Task: estimate the PET-MAD-S 1.6 (machine-learned potential) result for tetragonal intermetallic ScRhAu2 (P4/mmm, No. 123).
Answer: heat of formation -0.68 eV/atom